Q: What does PBEsol ΔSCF on r2SCAN geometries give for the Sn–Lu complex (SnHf–LuHf) in monoclinic HfO2 (P21/c) (charge -1, atom: Sn with 7 O at 2.00 to 2.52 Å, part of the defect) (remark: such values missed their lab check, which had only other elements)?
A: The ΔE_B(Sn 3d) relative to Sn_Hf (q = 0) is -0.25 eV.